* Ga$_{3}$In$_{2}$Sb$_{5}$ in I$\bar{4}$m2, neutral vacant In site, relative to the pure elements, supercell of 30 atoms: DFT-LDA (remark: doubtful: it includes the strain energy of another functional's geometry) energy of formation 2.39 eV
* Cr2InCl6 in P-31m: DFT (r2SCAN) V/N 26.7 Å^3/atom
* Ag2SiS3 in Cmc21: DD-r2SCANH median optical transition energy 7.148 eV
* CdSSeZn in Pmm2, neutral vacant Zn site (site 3 of 3), relative to the pure elements, supercell of 24 atoms: r2SCAN+D3(BJ)-ATM energy of formation 4.15 eV
* CaS$_{8}$SrY$_{4}$ in R3m, neutral vacant S site (next to 1 Sr and 3 Y), relative to the pure elements, supercell of 28 atoms: DFT (PBEsol) energy of formation 4.69 eV
* Al$_{8}$Cu$_{2}$MoNb in P312, neutral vacant Al site (next to 6 Al, 3 Cu and 3 Nb), simulation box of 36 atoms: HSEsol density of states within about 0.4 eV of the Fermi energy 0.363 states/eV per atom
* AlGa$_{2}$InO$_{6}$ in C2/c: DFT (PBEsol) (remark: without LO-TO splitting) highest-frequency Γ mode without LO–TO splitting 738 1/cm
* Al$_{3}$La$_{9}$O$_{2}$ in P$\bar{3}$m1: optPBE-vdW density of states within about 0.4 eV of the Fermi energy 0.999 states/eV per atom